{"formula": "substrate-free Hf0.5Zr0.5O2 film 6 cation layers thick, cut parallel to the (001) plane of the tetragonal P42/nmc crystal", "case": "indexed on a 3.6 × 3.6 × 5.2 Å cell, Hf and Zr in alternate planes, 1×2 cell, bare", "xc": "r2SCAN+rVV10", "remark": "not checked against measurements; it may have no barrier to the lower form; only metastable", "mean cation q_Bader (cation layer 1 from the surface, two-face average) [e]": 2.60, "mean cation q_Bader (cation layer 2 from the surface, two-face average) [e]": 2.66, "mean cation q_Bader (cation layer 3 from the surface, two-face average) [e]": 2.67}
{"formula": "a parallel bilayer of BN in Ab Bc stacking", "case": "sites lettered from the bottom, anions in capitals", "xc": "optB86b-vdW", "remark": "not checked against measurements", "electrostatic potential difference (vacuum above minus vacuum below) [mV]": 139.5, "ω_shear (rigid layers) [cm-1]": 35.8, "interlayer breathing mode of rigid layers [cm-1]": 87.9, "mean on-site electrostatic potential of the top layer with respect to that of the bottom layer [mV]": 135.3}
{"formula": "free-standing ZrO2 slab (parent phase: polar orthorhombic Pca21, orientation: (001), cation layers: 8)", "case": "polar axis c, 1×2 cell, with 1 × (O²⁻ added on the positive face and O²⁻ taken off on the negative face) per 53 Å² cell", "xc": "r2SCAN+rVV10", "remark": "not checked against measurements", "mean cation Bader charge QB in cation layer 7 from the positively polarised surface [e]": 2.67, "mean cation Bader charge QB in cation layer 8 from the positively polarised surface [e]": 2.59}
{"formula": "polar orthorhombic (Pca21) Hf0.5Zr0.5O2 with Al on 6.25% of the cation sites and compensating vacancies on 1.56% of the O sites", "case": "(111) film at +2% biaxial strain, one quasi-random Hf15Zr15Al2O63 cell, uniform polarization reversal with the polar and spacer layers swapping roles", "xc": "r2SCAN+rVV10", "remark": "not checked against measurements", "energy offset of the reversed-polarization state from the starting state, without dopant migration [meV per formula unit]": 27.4, "½ΔP on switching, c-axis component [μC/cm²]": 34.7, "out-of-plane component of the spontaneous polarization (Ps) [μC/cm²]": 19.7}